elementary step BHN(C(CH₃)(NCH₃))(CH₃)* → BN(C(CH₃)(NCH₃))(CH₃)* + H* on the (101̄5) surface of ruthenium by optB88-vdW//rev-vdW-DF2 (remark: the same calculation in rev-vdW-DF2 missed its lab check; a bond is so stretched that an adsorbate may be little more than its pieces) → activation barrier relative to the adsorbed reactant 0.03 eV
SiC(ads) → C(ads) + Si(ads) on Mo(321) by optB88-vdW//rev-vdW-DF2 (remark: the same calculation in rev-vdW-DF2 missed its lab check) → activation barrier relative to the adsorbed reactant 0.59 eV